At the r2SCAN+rVV10 level, Zr-doped wurtzite AlN with Zr on 12.5% of cation sites and charge-compensating vacancies on 4.17% of cation sites (cell and ions relaxed to zero stress, single Al<sub>40</sub>Zr<sub>6</sub>N<sub>48</sub> SQS cell) (remark: the same calculation in HSE06 missed its lab check) shows a calculated band gap (counting any defect levels) of 2.8 eV.
At the DFT (PBEsol) level, Ba-doped monoclinic ZrO<sub>2</sub> (P21/c) with Ba on 3.12% of cation sites and charge-compensating vacancies on 1.56% of O sites (coherent with the (001) plane of the polar phase at -1% biaxial strain, in its own most stable orientation, one SQS supercell (Zr<sub>31</sub>BaO<sub>63</sub>)) (remark: not checked against measurements) shows a calculated band gap (counting any defect levels) of 3.6 eV.
At the HSE06 on r2SCAN+rVV10 geometries level, wurtzite Al0.75Sc0.25N with Mg on 4.17% of the cation sites and O on 4.17% of the anion sites (stress-free, one quasi-random Al34Sc12Mg2N46O2 cell, lowest unconstrained path found for polarization reversal in 48 formula units) shows a calculated band gap (at the transition state) of 3.9 eV.
According to HSE06 on r2SCAN+rVV10 geometries, antipolar orthorhombic (Pbca) HfO2 with Ce on 3.12% of the cation sites (stress-free, one quasi-random Hf31CeO64 cell) (remark: not checked against measurements) has a calculated band gap (counting any defect levels) of 4.2 eV.
At the HSE06 on r2SCAN+rVV10 geometries level, a (111) SrTiO<sub>3</sub>/LaAlO<sub>3</sub> perovskite SL (alternating 1 and 1 cation layers, stress-free, space group I-4) (remark: not checked against measurements; its symmetry isn't settled) shows a calculated band gap of 4.6 eV.
According to HSE06 on r2SCAN+rVV10 geometries, BaSnO<sub>3</sub> in its perovskite form ((110) film at 0% biaxial strain, space group Pm-3m) (remark: not checked against measurements) has a calculated band gap of 2.6 eV.
At the DFT (r2SCAN) level, Ca-doped monoclinic ZrO<sub>2</sub> (P21/c) with Ca on 3.12% of cation sites and charge-compensating vacancies on 1.56% of O sites (cell and ions relaxed to zero stress, single Zr<sub>31</sub>CaO<sub>63</sub> SQS cell) (remark: not checked against measurements) shows a calculated band gap (counting any defect levels) of 4.1 eV.
At the DD-PBE0 on r2SCAN+rVV10 geometries level, perovskite CaTiO<sub>3</sub> with 1 Mg_Ti and 2 Ta_Ti substitutions in 8 formula units (most stable configuration found, fully relaxed cell, P1 symmetry) (remark: not checked against measurements) shows a calculated band gap of 4.0 eV.
According to HSE06 on r2SCAN+rVV10 geometries, Hf<sub>0.5</sub>Zr<sub>0.5</sub>O<sub>2</sub>:Ga (Pca2₁, 6.25% cation-site substitution, 1.56% of O sites vacant for charge balance) (uniform cation-plane-crossing switching path through Pbcm (oxygen crosses), (111) film, ε<sub>biax</sub> = +1%, one quasirandom Hf<sub>15</sub>Zr<sub>15</sub>Ga<sub>2</sub>O<sub>63</sub> cell) has a calculated band gap (at the transition state) of 4.9 eV.
At the HSE06 on r2SCAN+rVV10 geometries level, zinc blende Al0.67Sc0.33N with B on 2.08% of the cation sites (stress-free, one quasi-random Al31Sc16BN48 cell) (remark: this method missed its lab check) shows a calculated band gap (counting any defect levels) of 3.9 eV.
At the DFT (PBEsol) level, polar orthorhombic (Pca21) ZrO2 with Zn on 3.12% of the cation sites and compensating vacancies on 1.56% of the O sites ((111) film at 0% biaxial strain, one quasi-random Zr31ZnO63 cell) (remark: not checked against measurements) shows a calculated band gap (counting any defect levels) of 3.5 eV.
According to HSE06 on r2SCAN+rVV10 geometries, a parallel bilayer of H-MoTe2 in AbA BcB stacking (sites lettered from the bottom, anions in capitals) (remark: not checked against measurements) has a calculated band gap of 1.5 eV.